LDA on r2SCAN+rVV10 geometries run on ferroelectric o-phase (Pca21) HfO2 (001) layer between two grounded Mo (110) contacts, 8 cation planes thick, bcc Mo strained to fit the film, abrupt single-domain model, polarization counted from cubic fluorite, polarized from bottom to top, with one O moved from the film's outermost layer into the electrode at the top interface, one per 79 Å², neutral cell (remark: the same calculation in r2SCAN+rVV10 missed its lab check) finished: ΔE for O transfer (film → electrode) = 2.20 eV